First-principles data

When unstrained Rb (Im-3m) is measured, the plasma energy is 3.65 eV (from optical plasma edge, core polarisation neglected). DFT-r2SCAN predicts that Rb (Im3̄m) ((111) plane strained biaxially by +1.6%) has a DOS within ~0.2 eV of EF of 0.827 states/eV per atom, a mean Fermi speed of 8.220 10⁵ m/s, an orientationally averaged unscreened plasma frequency of 3.789 eV, an in-plane Drude plasma frequency of 3.791 eV, an unscreened plasma frequency along c of 3.785 eV and a (ρλ)_avg over directions of 26.89 10⁻¹⁶ Ω m².
DFT-r2SCAN predicts that hexagonal close-packed Zr (biaxially strained by +2% in the (0001) plane, cell otherwise fixed) has a DOS within ~0.2 eV of EF of 0.847 states/eV per atom, a mean Fermi speed of 3.478 10⁵ m/s, an orientationally averaged unscreened plasma frequency of 3.973 eV, an in-plane Drude plasma frequency of 3.891 eV, an unscreened plasma frequency along c of 4.133 eV and a (ρλ)_avg over directions of 14.87 10⁻¹⁶ Ω m².
DFT (LDA) predicts that rock-salt LaP (pressure: 8 GPa) has a DOS within ~0.2 eV of EF of 0.153 states/eV per atom, a mean Fermi speed of 3.765 10⁵ m/s, a G_Hill of 51.73 GPa, a VRH-averaged elastic modulus E of 134.4 GPa, an elastic stiffness constant C11 of 264.1 GPa and an elastic stiffness constant C12 of 35.59 GPa.
RPBE gives SrZn₂Ge₂ (I4/mmm) a DOS within ~0.2 eV of EF of 0.210 states/eV per atom.
DFT-r2SCAN predicts that ZrWN (P4/nmm) has a DOS within ~0.2 eV of EF of 0.842 states/eV per atom, an orientationally averaged unscreened plasma frequency of 4.190 eV, an in-plane Drude plasma frequency of 4.647 eV, an unscreened plasma frequency along c of 3.080 eV, a (ρλ)_avg over directions of 9.922 10⁻¹⁶ Ω m² and an in-plane ρλ product of 8.338 10⁻¹⁶ Ω m².
DFT-PBEsol predicts that AlB2-type ZrB₂ (-0.8% uniaxial strain parallel to [112̄0]) has a DOS within ~0.2 eV of EF of 0.095 states/eV per atom, an orientationally averaged unscreened plasma frequency of 4.434 eV, a (ρλ)_avg over directions of 23.17 10⁻¹⁶ Ω m², an E(ε) − E(0) of 1.132 meV per atom and a uniaxial tensile stress (negative in compression) of -4.517 GPa.
PBEsol+SOC predicts that CaF2-type PtAl₂ has a DOS within ~0.2 eV of EF of 0.392 states/eV per atom and a mean Fermi speed of 9.592 10⁵ m/s.
DFT-PBE predicts that MoAl₃ (Pm3̄m) has a DOS within ~0.2 eV of EF of 0.749 states/eV per atom, a mean Fermi speed of 4.062 10⁵ m/s, a spin polarization near the Fermi level of 37.22 % and a largest local magnetic moment (spin contribution) of 0.700 Bohr magnetons.